We ran LDA on GaRu2Cr in Fm-3m, No. 225 and found that its electronic density of states near the Fermi level (within about 0.2 eV) is 0.838 states/eV per atom, its average Fermi velocity is 1.941 10⁵ m/s, its DOS spin polarization near EF is 83.17 % and its largest local magnetic moment (spin contribution) is 1.242 μ_B. We ran WC on TiNbRu2 in P4/mmm (+2.4% shear strain between [100] and [001]) and found that its electronic density of states near the Fermi level (within about 0.2 eV) is 1.067 states/eV per atom and its average Fermi velocity is 3.121 10⁵ m/s. When AuSrP in P-6m2, No. 187 is calculated with HSE06, the electronic density of states near the Fermi level (within about 0.2 eV) is 0.150 states/eV per atom. When MgNiTh2N4 in Pmm2 is calculated with r2SCAN, the electronic density of states near the Fermi level (within about 0.2 eV) is 0.199 states/eV per atom. We ran WC on SnZr2Mg in P4/mmm, No. 123 and found that its electronic density of states near the Fermi level (within about 0.2 eV) is 0.821 states/eV per atom and its average Fermi velocity is 4.010 10⁵ m/s. When BaAsSi in P-6m2, No. 187 is calculated with vdW-DF3-opt2, the electronic density of states near the Fermi level (within about 0.2 eV) is 0.486 states/eV per atom and the average Fermi velocity is 6.358 10⁵ m/s. We ran LDA on AgLa5 in P4/mmm, No. 123 and found that its electronic density of states near the Fermi level (within about 0.2 eV) is 1.535 states/eV per atom. We ran PBEsol on GaAuBaGe2 in I-4m2, No. 119 and found that its electronic density of states near the Fermi level (within about 0.2 eV) is 0.270 states/eV per atom, its direction-averaged ωp is 3.885 eV, its bare in-plane plasma frequency ωp,ab is 3.977 eV, its ħω_p,c is 3.696 eV, its ρ × λ (directional average) is 26.46 10⁻¹⁶ Ω m² and its ρλ perpendicular to the c-axis is 25.03 10⁻¹⁶ Ω m². We ran rev-vdW-DF2 on rocksalt ScS and found that its electronic density of states near the Fermi level (within about 0.2 eV) is 0.516 states/eV per atom and its average Fermi velocity is 7.428 10⁵ m/s. When PbAg2MgSe4 in I-42m, No. 121 is calculated with TASK, the electronic density of states near the Fermi level (within about 0.2 eV) is 0.079 states/eV per atom. We ran PBEsol on SnTiSe2Te2 in C2/m, No. 12 (lattice fixed to that of HfSnSe2Te2) and found that its electronic density of states near the Fermi level (within about 0.2 eV) is 0.503 states/eV per atom. When Mg3Sc2Os in P4/mmm is calculated with HSE06, the electronic density of states near the Fermi level (within about 0.2 eV) is 0.323 states/eV per atom. We ran rVV10 on TiSn2Se4Te2 in C2/m, No. 12 (remark: doubtful: it relaxed to a cell whose proportions differ from the given one's by over 8%) and found that its electronic density of states near the Fermi level (within about 0.2 eV) is 0.376 states/eV per atom, its Hill-averaged shear modulus GH is 10.27 GPa, its E_VRH is 27.04 GPa and its VRH Poisson's ratio is 0.317. We ran HSE12s on Mn2YGeSi in I4mm, No. 107 and found that its electronic density of states near the Fermi level (within about 0.2 eV) is 0.249 states/eV per atom, its DOS spin polarization near EF is -31.18 % and its largest local magnetic moment (spin contribution) is 4.312 μ_B. When Ti2AlN in P63/mmc (-1% uniaxial strain along [1-100]) is calculated with TPSS, the electronic density of states near the Fermi level (within about 0.2 eV) is 0.462 states/eV per atom. When NiZr3O in Cmcm, No. 63 (+2% (001) biaxial strain) is calculated with r2SCAN, the electronic density of states near the Fermi level (within about 0.2 eV) is 0.711 states/eV per atom, the strain energy Es is 11.90 meV per atom and the direction-averaged in-plane stress σip (positive for tension) is 5.776 GPa. When TiSe2 in P63mc, No. 186 (-1.6% (0001) biaxial strain) is calculated with OFR2, the electronic density of states near the Fermi level (within about 0.2 eV) is 0.302 states/eV per atom. When MgPtCuPb in F-43m is calculated with r2SCAN, the electronic density of states near the Fermi level (within about 0.2 eV) is 0.269 states/eV per atom and the average Fermi velocity is 8.936 10⁵ m/s. When Al3Sr2 in Fdd2, No. 43 is calculated with vdW-DF3-opt2, the electronic density of states near the Fermi level (within about 0.2 eV) is 0.598 states/eV per atom. When Cu4CaAs2 in R-3m, No. 166 is calculated with PBEsol, the electronic density of states near the Fermi level (within about 0.2 eV) is 0.221 states/eV per atom. When WO2 in Fm-3m, No. 225 (-0.5% (001) biaxial strain) is calculated with PBEsol, the electronic density of states near the Fermi level (within about 0.2 eV) is 1.385 states/eV per atom, the average Fermi velocity is 2.078 10⁵ m/s, the direction-averaged ωp is 4.561 eV, the bare in-plane plasma frequency ωp,ab is 4.570 eV, the ħω_p,c is 4.544 eV and the ρ × λ (directional average) is 5.755 10⁻¹⁶ Ω m². We ran r2SCAN on TaWMo3 in I4mm and found that its electronic density of states near the Fermi level (within about 0.2 eV) is 0.351 states/eV per atom, its direction-averaged ωp is 6.402 eV, its bare in-plane plasma frequency ωp,ab is 6.545 eV, its ħω_p,c is 6.106 eV, its ρ × λ (directional average) is 10.85 10⁻¹⁶ Ω m² and its ρλ perpendicular to the c-axis is 10.45 10⁻¹⁶ Ω m². We ran SOGGA on Cu2Nb in Immm, No. 71 and found that its electronic density of states near the Fermi level (within about 0.2 eV) is 0.444 states/eV per atom and its average Fermi velocity is 4.372 10⁵ m/s. We ran HSE06 on Ga4AlN2As3 in R3m and found that its electronic density of states near the Fermi level (within about 0.2 eV) is 0.064 states/eV per atom.